Calculations on one N2 molecule in vitreous MgSiO3 (at the limiting aperture of a single model cell, centered 1.95 Å from the closest atom of the undeformed glass, with a nearest contact of 2.28 Å from diffusant N to network O) with r2SCAN on r2SCAN+rVV10 geometries (remark: not checked against measurements; a learned potential made the glass; bonds of the glass change; a lower path may be missing) yield an energy barrier for permeation from the gas phase to the highest saddle point on the most favourable path through the glass of 2.98 eV and an activation energy for diffusion, from the most stable site to the top of the easiest path through the glass of 2.41 eV. Calculations on the (Mn_Ga + H_i) complex in gallium nitride GaN (charge 0, spin 5/2, about C3v symmetry, nucleus: Mn with 1 H at 1.90 Å and 4 N at 2.00 to 2.46 Å, part of the defect and with the most spin) with HSE (remark: transition-metal guests' couplings missed their lab check; the orbital term is left out, and may be large) yield an isotropic part of the manganese-55 hyperfine interaction of -22.0 MHz and a ⁵⁵Mn anisotropic hyperfine coupling b (A∥ = a + 2b) of -5.24 MHz. Calculations on the H_i defect in ZrSiO4 (I4_1/amd, no. 141) (charge +1, C1 symmetry, local vibrational mode: the highest of 4, mainly a stretch of O-H) with PBEsol at r2SCAN's lattice (remark: rough, as the stretch pulls hard on its neighbours) yield a harmonic frequency of 2816 cm⁻¹. Calculations on Os (P6_3/mmc, no. 194) (stretched along [2-1-10], otherwise unconstrained) with r²SCAN yield a transverse strain along [0001] at 1% tensile strain of -0.2 %, a transverse strain along [0001] at 2.5% tensile strain of -0.5 %, a transverse strain along [0001] at 5% tensile strain of -1.0 %, a transverse strain along [0001] at 7.5% tensile strain of -1.5 %, a transverse strain along [0001] at 10% tensile strain of -2.1 % and a transverse strain along [0001] at 12.5% tensile strain of -2.8 %. Calculations on a gain peak (mostly the antisymmetric deformation of CH3 bonded to Si) in the infrared difference spectrum (after less before, reacting groups only, field normal to the surface, 20 cm-1 line width) of the step Hf-O-H* + SiMe3(NMe2) → Hf-O-SiMe3* + HNMe2 (earlier: HfCl4 binds at O-H and loses Cl as HCl, then H2O replaces the grafted group's Cl with OH, releasing HCl (three times)) on α-cristobalite SiO2(101) with 4.9 single silanols per nm² (1.6 nm² cell) with r2SCAN+rVV10 (remark: such values missed their lab check in r2SCAN+rVV10; the product may have lower forms) yield a harmonic vibrational frequency of 1447 cm⁻¹. Calculations on the reaction RuCp2* + O* → Ru(cyclo[CCHCHCHCH])(Cp)* + OH* on Ru(0001) precovered with 10.1 O per nm² (surface cell area 1.59 nm²) with harmonic transition-state theory on RPBE//rev-vdW-DF2 (remark: the barrier may be too high, as the path starts above the reactants' lowest state; may be too fast, as any rise to the separated fragments isn't counted) yield a log10 k_fwd (s⁻¹ per site, unit coverages) at 200 °C of -7.3, a log10 k_fwd (s⁻¹ per site, unit coverages) at 300 °C of -3.8 and a log10 k_fwd (s⁻¹ per site, unit coverages) at 400 °C of -1.4. With r2SCAN+rVV10, we obtain for FE ZrO2(111) (Pca2_1) between (111)-oriented chromium plates with no voltage across them (t = 6 cation planes, Cr (bcc) strained to film, abrupt, single-domain, P relative to Fm-3m fluorite) (remark: not checked against measurements) a minimum in-plane principal strain applied to the electrode to match the film (positive for tension) of 3.8 % and a major principal strain imposed on the electrode to fit the film (positive in tension) of 6.5 %. With HSE06 on r2SCAN geometries, we obtain for an O atom (of a hydroxyl; neighbours Zn at 2.06 Å (which has 4 O), Zn at 2.14 Å (5 O), Ga at 2.15 Å (5 O); H at 0.970 Å; 0.97 Å from the defect) at interstitial H (charge +1; as a hydroxyl; nearest metals Zn at 2.5 Å, Zn at 2.5 Å, Ga at 2.7 Å, Zn at 2.9 Å and Zn at 3.3 Å) in amorphous Ga-Zn mixed oxide with a molar Ga-to-Zn ratio of 1:5 (remark: such values missed their lab check; a learned potential made the glass) a C_Q (e²qQ/h) of ¹⁷O of -6.58 MHz and an EFG asymmetry parameter η of 0.36. Calculations on bond scission in adsorbed CHC yielding C2* + H* on the Si/Ti-terminated (131) plane of the C54 polymorph of TiSi2 (Miller indices for a < b < c) with RPBE//rev-vdW-DF2 (remark: not checked against measurements) yield a reaction energy with each species adsorbed separately of 0.21 eV. Calculations on dissolved Hf in Ti5Si3 (P63/mcm) (rich limits set by the pure elements or spontaneous vacancies, ignoring other compounds) with optB86b-vdW on r2SCAN geometries (remark: the same calculation in r2SCAN missed its lab check; this route is in doubt) yield a Ti-rich equilibrium activation enthalpy of diffusion via V_Ti, with its most stable site as the zero of energy of 5.58 eV and an equilibrium activation energy for diffusion by the Ti vacancy mechanism, relative to its most stable site (Si-rich limit) of 4.34 eV. With r2SCAN molecular dynamics, we obtain for the recoil ejection of CuO from the surface of clean Cu(111) surface after addition of 9.1 O/nm² (collective kick of the CuO unit (shared ligands in) along the surface normal, outward, 6 Cu–Cu, 1 Cu–O and 2 O–Cu bonds to the surface, Cu at −0.75 Å relative to the highest atom, 0.66 nm² cell, 0 K, one 11.09 eV trajectory) (remark: may be off, as the trajectory didn't conserve energy well) an E_kin,⊥(CuO) at t = 10.03 fs of 9.96 eV, an E_kin,⊥(CuO) at t = 21.1 fs of 8.01 eV, an E_kin,⊥(CuO) at t = 32.97 fs of 6.34 eV, an E_kin,⊥(CuO) at t = 48.4 fs of 4.54 eV, an E_kin,⊥(CuO) at t = 63.94 fs of 3.20 eV and an E_kin,⊥(CuO) at t = 81.58 fs of 2.33 eV. Calculations on the etch step FNO(g) → F (held as an anion, near the surface but with no covalent bond to it) + NO (near the surface, with no covalent bond to it), with none of the surface's bonds parted, where the NO is held as a cation (the first reaction of FNO near the Si-Si back bond of (*Si)2(*SiCl)SiCl) on silicon (100) surface in the 2×1 reconstruction with one chlorine atom at each end of every dimer (1.18 nm² surface cell) with r2SCAN+rVV10 yield a change in zero-point energy upon adsorption, before reaction of 0.03 eV and a zero-point energy correction to the reaction energy relative to the separated reactants of 0.02 eV. With PBEsol with a finer k-mesh on r2SCAN+rVV10 geometries, we obtain for (001)-oriented polar orthorhombic HfO2 (space group Pca2_1) between short-circuited (110)-oriented molybdenum electrodes (8 cation planes thick, bcc Mo strained to fit the film, abrupt single-domain model, polarization counted from cubic fluorite, with 1/2 N added for each outermost cation at its top interface, polarized away from the top interface) (remark: not checked against measurements; includes any change in the interface's reconstruction) an energy of the N-enriched interface relative to the stoichiometric one (N2 reservoir at 0 K, no corrections) of -1.97 eV per N added. Calculations on the band of the symmetric Ir-O stretch of OH bonded to two Ir (one mode per cell) at the reacting site after the step H2O → OH* + H* (H2O dissociates at a bond to H) on bare iridium (111) substrate (cell area 1.0 nm²) with rev-vdW-DF2 (remark: the product may have lower forms) yield a mean bond length ⟨r⟩ of the stretching bonds of 2.155 Å. With r2SCAN+rVV10//rev-vdW-DF2, we obtain for the reaction SiCl4* → SiCl3* + Cl* on Si-terminated tetragonal WSi2(112) precovered with 7.2 N per nm² (1.24 nm² cell) (remark: the same calculation in rev-vdW-DF2 missed its lab check on clean surfaces' barriers; the barrier may be too high, as the path starts above the reactants' lowest state; the saddle has no imaginary mode on a rigid slab; the surface itself rearranges; the layer rearranges into a higher form than its reference, and a lower one may exist) an energy of the activated complex relative to the reactant in the gas phase of 1.00 eV. With DD-PBE0 on HSE06 geometries, we obtain for Al on Zr's site next to N on O's site in monoclinic ZrO2 (P21/c) (charge -1, spin 1/2, on the O site with 3 Zr at a mean 2.09 Å, about C1 symmetry, nucleus: Zr with 6 O at 2.04 to 2.29 Å and 1 N at 2.20 Å, 2.2 Å from the atom with the most spin) (remark: this charge is never the stable one; the isotropic part lacks core polarization) a ⁹¹Zr dipolar hyperfine term T (A∥ = a_iso + 2T) of -1.21 MHz.